| crystal | symmetry | functional | bulk modulus of elasticity [GPa] |
|---|---|---|---|
| SrNi2Rh3 | P6/mmm | r²SCAN | 147 |
| La$_{3}$TaO$_{7}$ | P$\bar{1}$, #2 | r²SCAN | 146 |
| VWNi$_{6}$ | Pmm2, #25 | r²SCAN | 253 |
| Tl6TeO12 | R-3 | r²SCAN | 136 |
| monoclinic AgSnO(PO4) | C2/c | r²SCAN | 107 |
| Ba$_{4}$GaON$_{3}$ | Pbca, #61 | r²SCAN | 44.1 |
| ZnAl$_{2}$Se$_{2}$S$_{2}$ | C2, #5 | r²SCAN | 48.0 |
| Sr$_{2}$VN$_{3}$ | Cmce, #64 | r²SCAN | 92.1 |
| Pr$_{5}$Sn$_{3}$ | P6$_{3}$/mcm, #193 | r²SCAN | 54.1 |
| CuInTiTe$_{3}$ | Cmcm, #63 | r2SCAN+rVV10 | 37.0 |
| Y$_{6}$RhTe$_{5}$ | C2/m, #12 | r2SCAN+rVV10 | 53.3 |
| C2H3N3O5SZn2 | Pnma | r2SCAN+rVV10 | 54.1 |
| C$_{2}$H$_{3}$InO$_{5}$ | I$\bar{4}$2d, #122 | r2SCAN+rVV10 | 39.1 |
| Ni$_{3}$VTe$_{2}$Se$_{2}$ | Cmm2, #35 | r²SCAN | 39.8 |
| Ba$_{3}$TaAs$_{3}$O | Pnma, #62 | r2SCAN+rVV10 | 41.6 |
| Ba$_{3}$Rh$_{4}$Sb$_{4}$ | Immm, #71 | r2SCAN+rVV10 | 73.8 |
| Ba$_{4}$O$_{3}$F$_{2}$ | C2/m, #12 | r²SCAN | 51.9 |
| K3SbS4 | Cmc21 | r2SCAN+rVV10 | 19.2 |
| Pb3Ga3SbSi2O14 | P321 | r²SCAN | 112 |
| BaAg$_{2}$SiTe$_{3}$S | Cm, #8 | r2SCAN+rVV10 | 31.3 |
| TiV$_{6}$Mo$_{2}$ | C2/m, #12 | r²SCAN | 157 |
| ordered Bi$_{2}$Te$_{0.5}$S$_{2.5}$ | C2/m, #12 | r2SCAN+rVV10 | 19.3 |
| Al$_{2}$SeS$_{2}$ | C2/m, #12 | r2SCAN+rVV10 | 23.5 |
| BaAg2SiS4 | I222 | r²SCAN | 41.3 |
| MoFeGe | F$\bar{4}$3m, #216 | r²SCAN | 219 |
| CaBi4Ti4O15 | Cmc21 | r²SCAN | 92.1 |
| ordered MgTe$_{0.75}$Se$_{0.25}$ | P$\bar{4}$m2, #115 | r2SCAN+rVV10 | 41.2 |
| Ga4AsP3 | P-43m | r²SCAN | 83.6 |
| C$_{12}$H$_{7}$ClFN$_{3}$ | P$\bar{1}$, #2 | r2SCAN+rVV10 | 11.6 |
| CH3NdO7S | P43 | r2SCAN+rVV10 | 45.6 |
| TiNb$_{2}$Zn | P4mm, #99 | r²SCAN | 131 |
| La2In | Pnma | r²SCAN | 36.9 |